Calculations on SiHCl<sub>3</sub>* → SiHCl<sub>2</sub>* + Cl* on Br-precovered, Si-terminated tetragonal MoSi<sub>2</sub>(112) (6.5 Br/nm²) (1.24 nm² cell) with rev-vdW-DF2 (remark: this method missed its lab check on clean surfaces' barriers; the layer has a lower arrangement that the search missed; the barrier may be too high, as the path starts above the reactants' lowest state; the surface itself rearranges; counts from the reactant's rearranged layer; the top may be too high, as its layer is in a higher form than the reactant's; it binds differently on the clean surface) yield a change in transition-state energy from the clean surface, with both energies relative to the gas of 1.69 eV. Calculations on the reaction HCOOH* → HCOO* + H* on Rh(111) precovered with 1.3 hfac per nm² (1.57 nm² cell, hfac: hexafluoroacetylacetonate) with rev-vdW-DF2 (remark: this method missed its lab check on clean surfaces' barriers; the clean surface's value is doubtful; the clean surface's cell may differ in width) yield a change in transition-state energy from the clean surface, with both energies relative to the gas of -0.09 eV. Calculations on the elementary step HCOOH* + Cl* ⟶ HCOO* + HCl* on Cl-precovered Mo(321) at 7.2 Cl per nm² (1.11 nm² cell) with optB88-vdW//rev-vdW-DF2 (remark: the same calculation in rev-vdW-DF2 missed its lab check on clean surfaces' barriers; the barrier may be too high, as the path starts above the reactants' lowest state; the layer rearranges into a higher form than its reference, and a lower one may exist; it binds differently on the clean surface) yield a change in transition-state energy from the clean surface, with both energies relative to the gas of 1.81 eV. Calculations on the reaction H2* → 2 H* on Al/Co-terminated CoAl(110) precovered with 7.7 Cl per nm² (0.91 nm² cell) with rev-vdW-DF2 (remark: this method missed its lab check on clean surfaces' barriers; the program warned about an electronic state; the clean surface's value is doubtful; it binds differently on the clean surface) yield a change in transition-state energy from the clean surface, with both energies relative to the gas of 1.12 eV. With r²SCAN+rVV10//rev-vdW-DF2, we obtain for the reaction H2* → 2 H* on Ru(0001) precovered with 1.9 hfac per nm² (1.59 nm² cell, hfac: hexafluoroacetylacetonate) (remark: the same calculation in rev-vdW-DF2 missed its lab check on clean surfaces' barriers; the clean surface's value is doubtful; the clean surface's cell may differ in width) a change in transition-state energy from the clean surface, with both energies relative to the gas of 0.01 eV. Calculations on the surface reaction Al(N(CH<sub>3</sub>)<sub>2</sub>)3* -> Al(N(CH<sub>3</sub>)<sub>2</sub>)2* + N(CH<sub>3</sub>)<sub>2</sub>* on RuAl(100) with Al termination, precovered with 5.0 Cl per nm² (1.61 nm² cell) with rev-vdW-DF2 (remark: this method missed its lab check on clean surfaces' barriers; the layer rearranges into a higher form than its reference, and a lower one may exist; it binds differently on the clean surface) yield a change in transition-state energy from the clean surface, with both energies relative to the gas of 0.22 eV. With r²SCAN+rVV10//rev-vdW-DF2, we obtain for the decomposition of SiH<sub>2</sub>I<sub>2</sub>* to SiH<sub>2</sub>I* + I* over Co/Si-terminated CoSi(100) in the presence of preadsorbed atomic chlorine (8.5 atoms/nm²) (1.17 nm² cell) (remark: the same calculation in rev-vdW-DF2 missed its lab check on clean surfaces' barriers; the saddle has no imaginary mode on a rigid slab; the surface itself rearranges; the layer rearranges into a higher form than its reference, and a lower one may exist; the barrier may be too low, as DFT didn't follow the whole path; the slab's lower magnetic state isn't used; it binds differently on the clean surface) a change in transition-state energy from the clean surface, with both energies relative to the gas of 4.59 eV. With r²SCAN+rVV10//rev-vdW-DF2, we obtain for the reaction SiH3Cl* → SiH2Cl* + H* on Si-terminated TaSi2(10-12) precovered with 9.2 Cl per nm² (1.53 nm² cell) (remark: the same calculation in rev-vdW-DF2 missed its lab check on clean surfaces' barriers; the layer has a lower arrangement that the search missed; the barrier may be too high, as the path starts above the reactants' lowest state; the surface itself rearranges; counts from the reactant's rearranged layer; the top may be too high, as its layer is in a higher form than the reactant's; may include a further rebuilding of the surface; the layer is metastable; it binds differently on the clean surface) a change in transition-state energy from the clean surface, with both energies relative to the gas of 2.39 eV.